MgZrN2 (#141), (001) in-plane biaxial strain of -2%; r2SCAN meta-GGA; strain energy E_s: 13.74 meV/atom; mean in-plane stress σ_∥ (positive = tensile): -9.784 GPa
In3SbSe2 (#139), +1.6% [110] uniaxial strain; MACE-MPA-0 (machine-learned potential); strain energy E_s: 1.479 meV/atom; applied uniaxial stress (σ > 0 for tension): 1.068 GPa
BN (F-43m), +3% shear strain between [110] and [001]; r2SCAN meta-GGA; strain energy E_s: 7.713 meV/atom; shearing stress: 13.97 GPa
Pt3Al (#221), (110) in-plane biaxial strain of -0.8%; MEAM (force field); strain energy E_s: 2.054 meV/atom; mean in-plane stress σ_∥ (positive = tensile): -2.845 GPa
Sn2PbSi5 (P-42m), -2.25% uniaxial strain along [001], other dimensions held; r2SCAN meta-GGA; strain energy E_s: 4.497 meV/atom; applied uniaxial stress (σ > 0 for tension): -2.488 GPa
GeSi5 (P3m1), -2.25% biaxial strain in the (0001) plane; r2SCAN meta-GGA; strain energy E_s: 15.38 meV/atom; mean in-plane stress σ_∥ (positive = tensile): -5.497 GPa
YPd (#63), +2.4% [010] uniaxial strain; HSE06 hybrid DFT (remark: doubtful); strain energy E_s: 2.901 meV/atom
TiSnPtS6 (#146), (0001) in-plane biaxial strain of +1.2%; SevenNet-0+D3(BJ) (machine-learned potential) (remark: doubtful: it relaxed to a cell whose proportions differ from the given one's by over 8%); strain energy E_s: 1.948 meV/atom; mean in-plane stress σ_∥ (positive = tensile): 1.359 GPa
CsRbAgSb (#40), (001) in-plane biaxial strain of +3%, no out-of-plane cell relaxation; PET-OMAD-S (machine-learned potential); strain energy E_s: 8.128 meV/atom; mean in-plane stress σ_∥ (positive = tensile): 1.025 GPa
scheelite-type calcium molybdate, (110) in-plane biaxial strain of -0.5%; r2SCAN meta-GGA; strain energy E_s: 0.296 meV/atom; mean in-plane stress σ_∥ (positive = tensile): -0.722 GPa
GaBAs2 (P3m1), -1.2% biaxial strain in the (0001) plane; r2SCAN meta-GGA; strain energy E_s: 3.766 meV/atom; mean in-plane stress σ_∥ (positive = tensile): -2.849 GPa
monoclinic copper germanium sulfide (#9), (010) in-plane biaxial strain of +1.5%, no out-of-plane cell relaxation; PET-OMat-S (machine-learned potential); strain energy E_s: 4.312 meV/atom; mean in-plane stress σ_∥ (positive = tensile): 2.371 GPa